Calculated properties

rhombohedral LaAlSe3 [R-3c] was studied in DFT (PBEsol), where its effective mass of electrons equals 0.69 mₑ.
Mg2Zn2S3Se [R3m] was studied in DFT (PBEsol), where its effective mass of electrons equals 0.19 mₑ.
Within DFT (r2SCAN), trigonal PbZn5Se2Te4 [P3m1] is found to have an effective mass of electrons of 0.73 mₑ.
rhombohedral ZnAlPSe [R3m] was studied in WC (remark: doubtful), where its effective mass of electrons equals 0.35 mₑ.
Within rVV10, tetragonal C5H5NO [P4_12_12] (remark: doubtful) is found to have an effective mass of electrons of 3.97 mₑ.
Within vdW-DF2, CH8N4O4S [P-1] (remark: doubtful) is found to have an effective mass of electrons of 7.03 mₑ.
Within DFT (r2SCAN), orthorhombic potassium niobate is found to have an effective mass of electrons of 0.53 mₑ.
orthorhombic Tl4F3Br [Pmmm] was studied in DFT-LDA, where its effective mass of electrons equals 0.36 mₑ.
Within r2SCAN+D4, monoclinic C2H8ClN [C2/m] is found to have an effective mass of electrons of 1.02 mₑ.
Within hybrid DFT (HSE06), hexagonal zinc metatitanate is found to have an effective mass of electrons of 2.75 mₑ.
Within DFT (r2SCAN), tetragonal Pb4SnS4Te [I4mm] (+1% uniaxial strain along [100], other dimensions held) is found to have an effective mass of electrons of 0.23 mₑ.
Within vdW-DF2, monoclinic BeSnPAs [Cc] (remark: doubtful) is found to have an effective mass of electrons of 0.33 mₑ.
Within rVV10, C6H3Cl3 [C2/c] (-2.4% biaxial strain in the (001) plane) (remark: doubtful) is found to have an effective mass of electrons of 2.72 mₑ.
Within DFT (r2SCAN), Ga3Al5PAs7 [Pm] is found to have an effective mass of electrons of 0.16 mₑ.
rhombohedral In2Al3AsP4 [R3m] (+0.8% biaxial strain in the (0001) plane) was studied in hybrid DFT (HSE06), where its effective mass of electrons equals 0.35 mₑ.
Within HSE06+D3, thiourea (CH4N2S) phase VI is found to have an effective mass of electrons of 1.76 mₑ.
orthorhombic Al5Ga3N8 [C222] (-0.75% uniaxial strain along [100]) was studied in mBJ, where its effective mass of electrons equals 0.38 mₑ.
LaAuO2 [Pnnm] (+1% biaxial strain in the (010) plane) was studied in DFT (r2SCAN), where its effective mass of electrons equals 0.44 mₑ.
Within DFT (PBEsol), BaSrGa2H10 [Imm2] is found to have an effective mass of electrons of 0.31 mₑ.
monoclinic CsRbNa2Cd2O4 [C2] was studied in DFT (r2SCAN), where its effective mass of electrons equals 0.34 mₑ.
hexagonal MgWN2 [P6_3/mmc] (+2% biaxial strain in the (0001) plane, other dimensions held) was studied in mBJ, where its effective mass of electrons equals 0.46 mₑ.
monoclinic C3HClTe3 [P2_1/c] was studied in PBEsol+D3, where its effective mass of electrons equals 1.22 mₑ.
Within rVV10, Li2LaSbTe3S [Pm] (remark: doubtful) is found to have an effective mass of electrons of 0.27 mₑ.
orthorhombic Bi2Se3 [Pnma] (-1.5% uniaxial strain along [010]) was studied in DFT (r2SCAN), where its effective mass of electrons equals 0.27 mₑ. In experiments on unstrained Bi2Se3 (trigonal, R-3m), the electron mass is 0.15 m_e (density-of-states).